First-principles data

HISS predicts that AgIr2Cu21 (space group P2/m) (remark: doubtful: it includes the strain energy of another functional's geometry) has a mixing enthalpy with respect to Pmmm AgCu7 and Pmmm IrCu7 of 13.45 meV/atom.